Computed values

orthorhombic Rh3In5GaTe [Fmm2, No. 42] by DFT (r2SCAN) -> shear modulus 40 GPa, modulus of elasticity 106 GPa
rhombohedral RbSbTe2 [R-3m, No. 166] by r2SCAN+rVV10 -> shear modulus 17 GPa, modulus of elasticity 44 GPa
monoclinic CaTh4(AsO4)6 [C2, No. 5] by DFT (r2SCAN) -> shear modulus 53 GPa, modulus of elasticity 138 GPa
Cu3S2 [R-3m] by DFT (PBEsol) -> shear modulus 24 GPa, modulus of elasticity 67 GPa
rhombohedral Ac4Be3O9 [R3, No. 146] by DFT (r2SCAN) -> shear modulus 53 GPa, modulus of elasticity 139 GPa
tetragonal Bi2Si4O11 [P42/m, No. 84] by DFT (r2SCAN) -> shear modulus 19 GPa, modulus of elasticity 48 GPa
cubic Ni12In4N3 [Im-3m, No. 229] by DFT (r2SCAN) -> shear modulus 66 GPa, modulus of elasticity 178 GPa
tetragonal Zr5Ag2H8 [I4/mmm, No. 139] by DFT (PBEsol) -> shear modulus 25 GPa, modulus of elasticity 72 GPa
Li3NbS4 [I-42m] by r2SCAN+rVV10 -> shear modulus 12 GPa, modulus of elasticity 33 GPa
triclinic Cs2Ir5O10 [P-1, No. 2] by DFT (r2SCAN) -> shear modulus 24 GPa, modulus of elasticity 65 GPa
ScIn3S6 [R3] by DFT (PBEsol) -> shear modulus 27 GPa, modulus of elasticity 72 GPa
orthorhombic Ta2WO8 [Cmcm, No. 63] by r2SCAN+rVV10 -> shear modulus 65 GPa, modulus of elasticity 172 GPa